Calculated properties

At the MGGAC level, cubic MgPtIn intermetallic (space group #216) shows a density of states within about 0.4 eV of the Fermi level of 0.420 states/eV per atom.

According to r2SCAN+rVV10, orthorhombic Y2ScRh3Ni3In3 (space group #44) has a density of states within about 0.4 eV of the Fermi level of 0.626 states/eV per atom.

According to r2SCAN+rVV10, monoclinic FeNi5 intermetallic (space group #10) has a density of states within about 0.4 eV of the Fermi level of 0.750 states/eV per atom, a spin polarisation near the Fermi level of -64.44 % and a largest spin moment on one atom of 3.151 μB.

According to PBEsol, trigonal In4B2As3Sb3 (space group #156) (remark: doubtful) has a density of states within about 0.4 eV of the Fermi level of 0.216 states/eV per atom.

At the SG4 level, Ca2PdIn (space group Cmmm) shows a density of states within about 0.4 eV of the Fermi level of 0.507 states/eV per atom.

At the HSE06 level, orthorhombic MgScCo2Ni2 intermetallic (space group #44) shows a density of states within about 0.4 eV of the Fermi level of 0.325 states/eV per atom, a spin polarisation near the Fermi level of 19.07 %, a highest zone-centre vibration of the computed cell of 327.3 cm⁻¹ and a largest spin moment on one atom of 2.032 μB.

At the PBEsol level, rhombohedral lead silicide Pb3Si4 (space group #166) shows a density of states within about 0.4 eV of the Fermi level of 0.158 states/eV per atom, a shear modulus (Hill average) of 26.82 GPa, a Young's modulus (Hill average) of 68.29 GPa, an elastic constant C11 of 89.92 GPa, an elastic constant C12 of 34.09 GPa and an elastic constant C13 of 26.80 GPa.

According to HSE06, trigonal Cd3Cu3S2Se4 (space group #164) (remark: doubtful) has a density of states within about 0.4 eV of the Fermi level of 0.291 states/eV per atom.

According to rSCAN, Y4FeRuNi2 (space group I4/mmm) has a density of states within about 0.4 eV of the Fermi level of 0.503 states/eV per atom.

At the r²SCAN level, cubic scandium tantalum oxide Sc3TaO (space group #221) shows a density of states within about 0.4 eV of the Fermi level of 1.119 states/eV per atom and a highest zone-centre vibration of the computed cell of 411.2 cm⁻¹.

At the WC level, tetragonal titanium zirconium germanide TiZrGe (space group #129) shows a density of states within about 0.4 eV of the Fermi level of 0.832 states/eV per atom.

According to PBEsol, tetragonal yttrium lead oxide Y6Pb3O2 (space group #139) has a density of states within about 0.4 eV of the Fermi level of 0.521 states/eV per atom.

At the vdW-DF3-opt1 level, cubic calcium gallium oxide Ca3GaO (space group #221) shows a density of states within about 0.4 eV of the Fermi level of 0.588 states/eV per atom.

At the OFR2 level, TaWCoRu5 (space group Immm) shows a density of states within about 0.4 eV of the Fermi level of 0.976 states/eV per atom and an energy of mixing from Ta2CoRu5 and W2CoRu5 in the I4/mmm structure of -2.762 meV/atom.

At the r²SCAN level, orthorhombic barium calcium silicide BaCaSi4 (space group #20) shows a density of states within about 0.4 eV of the Fermi level of 0.170 states/eV per atom, a highest zone-centre vibration of the computed cell of 424.9 cm⁻¹ and an energy of mixing from BaSi2 and CaSi2 in the P4332 structure of 11.47 meV/atom.

At the r²SCAN level, monoclinic Y6Sb3Te2Se (space group #12) shows a density of states within about 0.4 eV of the Fermi level of 0.382 states/eV per atom.

According to HSE06+D3(BJ), monoclinic Ti2Te5Se (space group #6) has a density of states within about 0.4 eV of the Fermi level of 0.229 states/eV per atom and an energy of mixing from TiSe3 and TiTe3 in the P21/m structure of -0.931 meV/atom.

At the PBEsol level, orthorhombic HfNb2Ni6Ga3 intermetallic (space group #71) shows a density of states within about 0.4 eV of the Fermi level of 0.673 states/eV per atom and a highest zone-centre vibration of the computed cell of 230.9 cm⁻¹.

At the LDA level, Ba5Ga (space group P4/mmm) shows a density of states within about 0.4 eV of the Fermi level of 1.430 states/eV per atom.

According to r2SCAN+SOC, orthorhombic Au3SnBi2 intermetallic (space group #69) has a density of states within about 0.4 eV of the Fermi level of 0.448 states/eV per atom.

At the TM level, monoclinic In2Ge2ScGaSe6 (space group #5) shows a density of states within about 0.4 eV of the Fermi level of 0.251 states/eV per atom.

According to HSE06, Zr2NbCo6Sn3 (space group Immm) has a density of states within about 0.4 eV of the Fermi level of 0.139 states/eV per atom, a spin polarisation near the Fermi level of 48.64 % and a largest spin moment on one atom of 1.528 μB.

At the r²SCAN level, Cu3Au-type HfIr3 shows a density of states within about 0.4 eV of the Fermi level of 0.674 states/eV per atom, a shear modulus (Hill average) of 169.4 GPa, a Young's modulus (Hill average) of 428.6 GPa, an elastic constant C11 of 453.6 GPa, an elastic constant C12 of 229.3 GPa and an elastic constant C44 of 223.4 GPa.

At the HSEsol+SOC level, tetragonal Ti8NbVCo2 intermetallic (space group #139) (remark: doubtful: the cells may be in different spin or electronic states, so their differences needn't come from the stated change) shows a density of states within about 0.4 eV of the Fermi level of 1.063 states/eV per atom.